DFT results

Q: What does transition-state theory on r²SCAN+rVV10 give for the reaction Co(CO)3(NO) → Co(CO)2(NO)* + CO* at a full inhibitor layer of (dimethylamino)trimethylsilane (bound by SiMe3(NMe2) → SiC5H14N* + ½ H2; 1.9 per nm²) on pristine Ru(0001) (A = 1.57 nm², P = 10 Pa) (remark: not checked against measurements; from a constrained structure, not a true saddle; the inhibitors move aside, over an unknown barrier; the top may be a constrained point on the way into the layer; with estimated vibrations)?
A: The kB T² d ln k/dT for the reaction from the adsorbed state at 250 °C is 0.43 eV, the log10 of the attempt frequency for reaction from the adsorbed state in s⁻¹ at 250 °C is 10.6, the log10 of the rate constant from the adsorbed state in s⁻¹ at 250 °C is 6.5, the log10 of the backward rate constant (s⁻¹) at 250 °C is -23.1 and the base-10 logarithm of the reactive sticking coefficient, 250 °C is -7.4.

Task: estimate the transition-state theory on r²SCAN+rVV10 result for MoCl5 adsorbed on a full inhibitor layer of butanethiol (bound by BuSH → C4H9S* + ½ H2; 5.3 per nm²) on W(110) with a (2×1) overlayer of 0.5 ML O in threefold hollow sites (1.70 nm² periodic slab model) (remark: not checked against measurements; each molecule is taken to wait as the bound ion; the adsorbed precursor is ionized, so this holds only at about one per cell; with estimated vibrations).
Answer: Arrhenius activation energy for molecular desorption (400 °C) 1.35 eV, log10 of the pre-exponential for desorption of the adsorbed molecule without reaction, in s⁻¹, at 400 °C 16.8, log10 of the rate coefficient for molecular desorption in s⁻¹ at 250 °C 3.8, log10 of the rate coefficient for molecular desorption in s⁻¹ at 400 °C 6.8 and log10 of the rate coefficient for molecular desorption in s⁻¹ at 550 °C 8.6

Task: estimate the r²SCAN+rVV10 result for the reaction RuO4 → RuO3* + O* on bare TiC(100) (1.21 nm² cell) (remark: a structure isn't fully relaxed).
Answer: transition-state Bader charge of the reacting Ti atom 1.85 e, transition-state Bader charge of the reacting Ru atom 1.58 e and transition-state Bader charge of the reacting O atom -0.89 e

Q: What does r²SCAN+rVV10 give for the reaction C4H7O2* + H2 → nPrCOOH + H* at a full inhibitor layer of butanoic acid (bound by nPrCOOH + OH* → C4H7O2* + H2O; 3.4 per nm²) on amorphous SiO2 with 4.1 OH per nm² (1.45 nm² cell) (remark: one patch of a glass that a learned potential made; the saddle covers only part of the step; the slab has a lower form)?
A: The transition-state Bader charge of the reacting Si atom is 3.31 e.